- trigonal Pd2Mg3 (space group P-3m1, #164): PET-MAD-S 1.6 (machine-learned potential) Hill shear modulus 28.69 GPa, E_VRH 75.65 GPa, c11 103.5 GPa, c12 55.19 GPa, c13 46.30 GPa, c33 123.5 GPa
- MgZn2SeTe2 (space group P3m1): PET-MAD-S 1.6 (machine-learned potential) Hill shear modulus 21.39 GPa, E_VRH 55.28 GPa, c11 75.27 GPa, c12 28.51 GPa, c13 25.87 GPa, c33 89.03 GPa
- monoclinic WHfO4 (space group P2/c, #13): MACE-MPA-0 (machine-learned potential) (remark: doubtful: it relaxed to a cell whose proportions differ from the given one's by over 8%) Hill shear modulus 69.13 GPa, E_VRH 182.9 GPa, ν_VRH 0.323, longitudinal sound speed in the polycrystalline material 5.289 km s⁻¹, speed of sound (shear waves, polycrystal) 2.703 km s⁻¹, θD from elastic constants 388.8 K
- B20 cobalt monogermanide: PET-OMat-S (machine-learned potential) Hill shear modulus 71.13 GPa, E_VRH 183.7 GPa, c11 220.6 GPa, c12 109.7 GPa, c44 83.99 GPa
- trigonal Mg3Hg5S7Se (space group P3m1, #156): MACE-MPA-0 (machine-learned potential) Hill shear modulus 15.27 GPa, E_VRH 41.53 GPa, c11 72.05 GPa, c12 43.04 GPa, c13 33.88 GPa, c33 79.18 GPa
- hexagonal CaHgGeSe3 (space group P-6, #174): MACE-MPA-0 (machine-learned potential) Hill shear modulus 3.14 GPa, E_VRH 8.96 GPa, c11 27.06 GPa, c12 25.41 GPa, c13 13.15 GPa, c33 33.29 GPa
- rhombohedral Al2SeS (space group R3m, #160): PET-OMat-S+D3(BJ) (machine-learned potential) Hill shear modulus 18.98 GPa, E_VRH 47.39 GPa, c11 99.74 GPa, c12 29.50 GPa, c13 10.93 GPa, c33 31.36 GPa
- monoclinic Hf2NbNiSi4 (space group Pm, #6): PET-OMat-S (machine-learned potential) Hill shear modulus 53.33 GPa, E_VRH 140.2 GPa, ν_VRH 0.315, longitudinal sound speed in the polycrystalline material 4.946 km s⁻¹, speed of sound (shear waves, polycrystal) 2.572 km s⁻¹, θD from elastic constants 340.1 K
- rhombohedral Zn2GaAl3O8 (space group R-3m, #166): MACE-MPA-0 (machine-learned potential) Hill shear modulus 90.41 GPa, E_VRH 233.1 GPa, c11 325.5 GPa, c12 121.3 GPa, c13 102.7 GPa, c33 353.4 GPa
- rhombohedral Ga3AlAsSb3 (space group R3m, #160): DFT-PBEsol Hill shear modulus 33.01 GPa, E_VRH 82.83 GPa, c11 106.0 GPa, c12 34.52 GPa, c13 28.21 GPa, c33 112.7 GPa
- monoclinic HfPtS4 (space group P2/m, #10): PET-MAD-S 1.6+D3(BJ) (machine-learned potential) Hill shear modulus 24.59 GPa, E_VRH 61.19 GPa, ν_VRH 0.244
- trigonal ZrNb2MoN4 (space group P-3m1, #164): PET-OMAD-S (machine-learned potential) Hill shear modulus 164.2 GPa, E_VRH 414.9 GPa, c11 454.4 GPa, c12 177.8 GPa, c13 188.6 GPa, c33 644.4 GPa
- tetragonal K2ZrMoO6 (space group P4/mmm, #123): PET-OMat-S (machine-learned potential) Hill shear modulus 92.40 GPa, E_VRH 227.1 GPa, c11 336.4 GPa, c12 58.09 GPa, c13 56.06 GPa, c33 253.9 GPa
- trigonal In5GaN6 (space group P31m, #157): DFT-PBEsol Hill shear modulus 59.90 GPa, E_VRH 157.6 GPa, c11 229.4 GPa, c12 110.0 GPa, c13 90.92 GPa, c33 242.3 GPa
- monoclinic Sn6C5Ge (space group Cm, #8): PET-OMat-S (machine-learned potential) Hill shear modulus 64.29 GPa, E_VRH 157.2 GPa
- trigonal GaAlN2 (space group P3m1, #156): SevenNet-l3i5 (machine-learned potential) Hill shear modulus 103.3 GPa, E_VRH 260.5 GPa, c11 333.0 GPa, c12 128.0 GPa, c13 90.15 GPa, c33 351.1 GPa
- trigonal MgHgTe2 (space group P3m1, #156): MACE-MPA-0 (machine-learned potential) Hill shear modulus 13.20 GPa, E_VRH 35.06 GPa, c11 55.29 GPa, c12 29.52 GPa, c13 20.15 GPa, c33 56.74 GPa
- cubic BaTiO3 (space group Pm-3m): DFT-PBE Hill shear modulus 110.6 GPa, E_VRH 270.8 GPa, c11 285.3 GPa, c12 102.5 GPa, c44 125.7 GPa; vs expt.: Young's modulus = 120 GPa (cubic, ceramic, above Tc), C11 = 214 GPa (cubic), C12 = 140 GPa (cubic), C44 = 119 GPa (cubic); BaTiO3 (P4mm): shear modulus = 37 GPa (298 K)
- cubic LiAlNi4Se8 (space group F-43m, #216): SevenNet-l3i5 (machine-learned potential) Hill shear modulus 20.02 GPa, E_VRH 54.91 GPa, c11 88.98 GPa, c12 62.12 GPa, c44 26.17 GPa
- rhombohedral InAlO3 (space group R3m, #160): AM05 Hill shear modulus 86.17 GPa, E_VRH 223.8 GPa, c11 284.5 GPa, c12 144.8 GPa, c13 121.8 GPa
- tetragonal barium tritelluride (BaTe3) (space group P-42_1m, #113): DFT-PBE Hill shear modulus 15.37 GPa, E_VRH 38.03 GPa, c11 42.43 GPa, c12 26.76 GPa, c13 12.59 GPa
- InGa3B2P6 (space group P3m1): PET-OMAD-S (machine-learned potential) Hill shear modulus 49.01 GPa, E_VRH 124.8 GPa, c11 148.5 GPa, c12 59.28 GPa, c13 46.41 GPa, c33 232.6 GPa
- 2H-tungsten(IV) telluride: optB88-vdW Hill shear modulus 24.80 GPa, E_VRH 61.27 GPa, c11 125.4 GPa, c12 32.20 GPa, c13 11.49 GPa; vs expt.: WTe2 (Pmn21): Young's modulus = 149.1 GPa (monolayer)
- tetragonal Cd2ZnSSe2 (space group I-4m2, #119): Stillinger-Weber (force field) Hill shear modulus 33.00 GPa, E_VRH 83.64 GPa, c11 113.2 GPa, c12 29.85 GPa, c13 40.00 GPa, c33 93.86 GPa